At the DFT (r2SCAN) level, Sr2Ir2AlSi (P4mm, No. 99) shows a density of states within about 0.4 eV of the Fermi level of 0.458 states/eV per atom. At the DFT (LDA) level, MgSe2 (C2/m, No. 12) shows a density of states within about 0.4 eV of the Fermi level of 0.150 states/eV per atom. According to optB88-vdW, Pt4Pd4MgCd (C2/m, No. 12) has a density of states within about 0.4 eV of the Fermi level of 1.014 states/eV per atom. At the r2SCAN+D3(BJ) level, HfZrTiTe3S3 (P1) shows a density of states within about 0.4 eV of the Fermi level of 0.204 states/eV per atom, a highest zone-centre vibration of the computed cell of 313.4 cm⁻¹ and an energy of mixing from HfZrTiS6 and HfZrTiTe6 in the R3 structure of 13.56 meV/atom. At the DFT (PBEsol) level, SiGe4C (Cm, No. 8) shows a density of states within about 0.4 eV of the Fermi level of 0.078 states/eV per atom, a shear modulus (Hill average) of 65.69 GPa, a Young's modulus (Hill average) of 159.9 GPa, a highest zone-centre vibration of the computed cell of 639.3 cm⁻¹, an energy of mixing from Si5C and Ge5C in the Imm2 structure of 36.50 meV/atom and a Poisson's ratio (Hill average) of 0.217. At the hybrid DFT (HSE06) level, CaLaPd6Au4 (Immm, No. 71) shows a density of states within about 0.4 eV of the Fermi level of 0.296 states/eV per atom. At the vdW-DF2 level, Sc6NiRu2Ir3 (C2/m, No. 12) shows a density of states within about 0.4 eV of the Fermi level of 0.414 states/eV per atom. At the vdW-DF-C09 level, AlNiPt2 (P4/mmm, No. 123) shows a density of states within about 0.4 eV of the Fermi level of 0.802 states/eV per atom, a spin polarisation near the Fermi level of -12.63 % and a largest spin moment on one atom of 0.294 μB.